1. CIn$_{2}$NTi$_{4}$ in P$\bar{3}$m1, No. 164, -3% uniaxial strain along [11-20]: DFT (LDA) calculated energy band gap 0.00 eV